{"formula": "Ni2GeO4", "sg": "Fd-3m", "case": "Se substituting for Ni, 25% Se", "xc": "r²SCAN+rVV10", "remark": "doubtful: the cell's symmetry or starting geometry may have kept it from a lower structure", "net spin moment of the cell [μB]": 4, "largest spin moment on one atom [μB]": 1.636}
{"formula": "CaI2", "sg": "R-3m", "case": "2D sheet, 2-layer stack", "xc": "PET-OMat-S+D3(BJ) (machine-learned potential)", "cleavage energy [J/m²]": 0.2}
{"formula": "Ti6C3N2", "sg": "C2/m", "case": "(110) surface, 13.0 Å film", "xc": "PBEsol", "work function [eV]": 2.9}
{"formula": "ZrSeTe", "sg": "Cm", "case": "As-for-Te substitution (site 1 of 4), site fraction 1/12", "xc": "rVV10", "density of states within about 0.4 eV of the Fermi level [states/eV per atom]": 0.229}
{"formula": "(110)-oriented Zr5In3 surface", "sg": "Fmmm", "case": "7.6 Å thick layer", "xc": "HSE12", "remark": "doubtful: it includes the strain energy of another functional's geometry", "surface energy [J/m²]": 1.5}
{"formula": "Ti3Ru", "sg": "Cmcm", "xc": "PBEsol", "bulk modulus [GPa]": 160}
{"formula": "Cd4SnSe5", "sg": "I4/mmm", "case": "(001) surface, 14.2 Å film", "xc": "PBEsol", "surface energy [J/m²]": 0.4}
{"formula": "tetragonal Cu3AsS4", "case": "Pd-for-Cu substitution (site 1 of 2), site fraction 1/15", "xc": "HSE06", "substitution energy [eV]": 0.9}
{"formula": "Y4ScAlO9", "sg": "P21/c", "xc": "r²SCAN", "transverse speed of sound in a polycrystal [km/s]": 3.628, "elastic Debye temperature [K]": 498.8}
{"formula": "(110)-oriented ZnSnBi2 surface", "sg": "I-42d", "case": "9.1 Å thick layer", "xc": "r²SCAN+SOC", "work function [eV]": 4.2}
{"formula": "LiTi3Co8Si4", "sg": "Pm-3m", "xc": "PET-OMat-S (machine-learned potential)", "transverse speed of sound in a polycrystal [km/s]": 3.904, "elastic Debye temperature [K]": 573.6}
{"formula": "FeAuSb4", "sg": "P21/c", "case": "(010) surface, 9.6 Å film", "xc": "PBEsol", "calculated band gap [eV]": 0.0}